compound & space group & case & method & calculated energy band gap [eV] \\
\hline
Ba1 Ca1 Pb4 & Pnma, no. 62 & +4.5% biaxial strain in the (010) plane & vdW-DF-cx & 0.0 \\
InCrBF6 & P1 & spins 120° spiral & HSE06 & 3.7 \\
lanthanum ferrite & R-3c, no. 167 & spins 90° spiral & LDA & 0.0 \\
As1 P3 Sb4 Y8 & I4/mmm, no. 139 & - & TPSS & 0.0 \\